Simulation summary

## HfWO5 (hafnium tungsten oxide) in Pm
GGA-PBE results
average nearest-neighbor distance at the 5-coordinate Hf site: 2.069 Å

## cubic barium titanate, [111] axis strained uniaxially by +1%
GGA-PBE results
computed band gap Eg: 1.67 eV
observed: unstrained BaTiO3 (Pm-3m): band gap 3.41 eV (thermal gap from high-temperature equilibrium conductivity (above 600 C), conductivity minimum vs PO2)

## intermetallic AgIn in P-6m2, under biaxial strain of +2% in the (11-20) plane
DFT-LDA results
remark: doubtful
strain energy per atom: 1.744 meV/atom

## Sc2GaN3 (scandium gallium nitride) in P-3m1, under biaxial strain of -1.5% in the (0001) plane
GGA-PBE results
ε⊥ (normal to the (0001) plane): 0.662 %

## Li4TlCrO4 (lithium thallium chromium oxide) in Fmm2
PBE+U results
lattice constant a: 5.210 Å
b-axis length: 9.530 Å
length of lattice vector c: 9.987 Å

## TiCoSi4 in F222, at 20 GPa
LDA (VWN) results
DOS near EF (about ±0.2 eV): 0.626 states/eV per atom

## HfWO4 in P4/mmm, +1% biaxial strain in the (110) plane
PET-MAD-S 1.6 (machine-learned potential) results
strain energy per atom: 4.003 meV/atom
⟨σ∥⟩ (tension positive): 6.193 GPa

## Al2AsSb in R3m, under biaxial strain of -0.8% in the (0001) plane
PET-OMat-S+D3(BJ) (machine-learned potential) results
strain energy per atom: 1.364 meV/atom
⟨σ∥⟩ (tension positive): -1.046 GPa